InGa2Al3N6 (space group P31m)
functional: PBE+D3
calculated smallest direct gap: 2.100 eV

tetragonal TiVO4 (space group I-4m2), [001] axis strained uniaxially by +1.2%
functional: hybrid DFT (HSE06)
calculated band gap: 0.0 eV